When the reaction H(g) + H* → H2(g) (abstraction by a radical) at a surface C atom at a step's edge on H-covered 4H-SiC(0001) surface with steps one bilayer high (surface cell area 2.62 nm²) is calculated with RPBE//r2SCAN+rVV10 (remark: r2SCAN+rVV10 missed its lab check on barriers), the Ea from the adsorbed state is 0.17 eV, the energy of the transition state above the separated reactants is 0.26 eV, the energy barrier of the reverse surface reaction, from adsorbed products is 0.54 eV and the maximum uphill energy along the full pathway through desorption, from any state to any later one is 0.26 eV. We ran optB88-vdW//r2SCAN+rVV10 on the reaction BuSH → SBu* + H* (by S-H scission; BuSH = butanethiol) on (0001) surface of ruthenium with all fcc hollow sites occupied by hydrogen atoms (1.01 nm² surface unit cell) (remark: r2SCAN+rVV10 missed its lab check on barriers) and found that its activation barrier relative to the adsorbed state is 1.04 eV and its saddle-point energy relative to the isolated reactants is 0.35 eV.